DFT results

ZnGeBiAs (R3m) / r2SCAN+rVV10 / mass per unit volume: 6.62 g cm⁻³ / energy relative to competing phases: 82 meV per atom / atomisation energy per atom: 2.87 eV atom⁻¹ / electronic DOS g(E_F): 0.06 per eV per atom